At the ωB97M-V//r2SCAN+rVV10 level, the reaction Zn* + 2 HCl(g) + TMEDA(g) → Zn vacancy holding 2 H + ZnCl2(TMEDA)(g) (TMEDA = tetramethylethylenediamine) at a top Zn atom (originally bonded to 3 O) on clean wurtzite ZnO(10-10) surface (1.34 nm² cell) (remark: not checked against measurements) shows an overall reaction energy per removed atom of -3.17 eV. According to HSE06-D3(BJ)//r2SCAN+rVV10, the reaction Al* + 3 F* + 3 Hhfac(g) → Al vacancy + Al(hfac)3(g) + 3 HF(g) at a top Al atom (originally bonded to 5 F) on amorphous AlF3 (1.39 nm² cell) (remark: r2SCAN+rVV10 missed its lab check on which materials etch; one site of one small amorphous model) has an overall reaction energy per removed atom of 2.47 eV. At the HSE06-D3(BJ)//r2SCAN+rVV10 level, the reaction Hf* + 4 F* + 2 Sn(acac)2(g) → Hf vacancy + HfF2(acac)2(g) + 2 SnF(acac)(g) at a top Hf atom (originally bonded to 6 F) on HfF4(100) (1.52 nm² cell) (remark: r2SCAN+rVV10 missed its lab check on which materials etch) shows an overall reaction energy per removed atom of 2.22 eV. According to r2SCAN+rVV10, the reaction Ni* + 2 Cl* + 2 C2H6(g) → Ni vacancy + Ni(C2H5)2(g) + 2 HCl(g) at a top Ni atom (originally bonded to 5 Cl) on NiCl2 (10-14) surface (1.44 nm² cell) (remark: this method missed its lab check on which materials etch) has an overall reaction energy per removed atom of 6.40 eV. At the RPBE//r2SCAN+rVV10 level, the reaction Mg* + 2 Cl* + 2 C2H6(g) → Mg vacancy + Mg(C2H5)2(g) + 2 HCl(g) at a top Mg atom (originally bonded to 5 Cl) on MgCl2 (10-14) surface (1.56 nm² cell) (remark: r2SCAN+rVV10 missed its lab check on which materials etch) shows an overall reaction energy per removed atom of 6.71 eV. At the ωB97M-V//r2SCAN+rVV10 level, the reaction Zr* + 4 F* + Si(CH3)3(OCH3)(g) → ZrF3(OCH3)(g) + SiF(CH3)3(g) at the added Zr atom (originally bonded to 6 F) on β-ZrF4(100) with one added ZrF4 unit (1.54 nm² cell) (remark: r2SCAN+rVV10 missed its lab check on which materials etch) shows an overall reaction energy per removed atom of 1.88 eV. According to r2SCAN+rVV10, the etch reaction GaF3(s) + HNMe2(g) → GaF2(NMe2)(g) + HF(g) of solid GaF3 in R-3c has an overall reaction energy per removed atom of 3.16 eV. According to ωB97M-V//r2SCAN+rVV10, the reaction Al* + 3 F* + 2 Si(CH3)3(OCH3)(g) → Al vacancy + AlF(OCH3)2(g) + 2 SiF(CH3)3(g) at a top Al atom (originally bonded to 3 F and 3 O) on fluorinated α-Al2O3(0001), with 10.2 F per nm² (in a rebuilt form of the surface, 1.37 nm² cell) (remark: r2SCAN+rVV10 missed its lab check on which materials etch; the starting site has a lower form; the surface has many rebuilt forms, and lower ones may exist) has an overall reaction energy per removed atom of 4.52 eV. According to RPBE//r2SCAN+rVV10, the reaction Hf* + 4 F* + Hacac(g) → HfF3(acac)(g) + HF(g) at the added Hf atom (originally bonded to 6 F) on HfF4(100) with a single HfF4 unit added (1.52 nm² cell) (remark: r2SCAN+rVV10 missed its lab check on which materials etch) has an overall reaction energy per removed atom of -0.07 eV. At the r2SCAN+rVV10 level, the reaction Hf* + 4 F* + 2 CH3OH(g) → Hf vacancy + HfF2(OCH3)2(g) + 2 HF(g) at a top Hf atom (originally bonded to 5 F and 1 O) on a-HfO2 with 6.7 F/nm² (1.19 nm² cell) (remark: this method missed its lab check on which materials etch; one patch of a glass that a learned potential made; the surface is metastable, as it has a lower form) shows an overall reaction energy per removed atom of 5.12 eV. According to ωB97M-V//r2SCAN+rVV10, the reaction Hf* + 4 F* + 2 CH3OH(g) → Hf vacancy + HfF2(OCH3)2(g) + 2 HF(g) at a top Hf atom (originally bonded to already come out onto the surface, 6.3 Å from its site, and has 6 F) on HfO2(-111) (monoclinic, fluorinated surface, 18.3 F/nm²) (in a rebuilt form of the surface, 1.31 nm² cell) (remark: r2SCAN+rVV10 missed its lab check on which materials etch; the surface has many rebuilt forms, and lower ones may exist; the surface is metastable, as it has a lower form) has an overall reaction energy per removed atom of 3.70 eV. According to RPBE//r2SCAN+rVV10, the reaction In* + 3 F* + SiCl4(g) → In vacancy + InF2Cl(g) + SiFCl3(g) at a top In atom (originally bonded to 3 O and 3 F) on fluorinated (111) facet of bixbyite In2O3 carrying 3.4 F per square nanometre (1.78 nm² cell) (remark: r2SCAN+rVV10 missed its lab check on which materials etch) has an overall reaction energy per removed atom of 2.82 eV. According to r2SCAN+rVV10, the reaction Al* + 3 F* + 2 Hacac(g) → Al vacancy + AlF(acac)2(g) + 2 HF(g) at a top Al atom (originally bonded to 4 F and 2 O) on amorphous AlOF (a-AlOF) (in a rebuilt form of the surface, 1.39 nm² cell) (remark: this method missed its lab check on which materials etch; one site of one small amorphous model) has an overall reaction energy per removed atom of 4.48 eV. According to r2SCAN+rVV10, the etch reaction ZnCl2(s) + 2 HNMe2(g) → Zn(NMe2)2(g) + 2 HCl(g) of solid ZnCl2 in Pna21 has an overall reaction energy per removed atom of 4.17 eV. At the RPBE//r2SCAN+rVV10 level, the reaction La* + 3 F* + 3 CH4(g) → La vacancy + La(CH3)3(g) + 3 HF(g) at a top La atom (originally bonded to 9 F) on LaF3 (0001) surface (1.33 nm² cell) (remark: r2SCAN+rVV10 missed its lab check on which materials etch) shows an overall reaction energy per removed atom of 11.42 eV. At the HSE06-D3(BJ)//r2SCAN+rVV10 level, the etch reaction InF3(s) + 2 HCl(g) → InFCl2(g) + 2 HF(g) of solid InF3 in R-3c (remark: only r2SCAN+rVV10 has a lab check's verdict) shows an overall reaction energy per removed atom of 1.90 eV.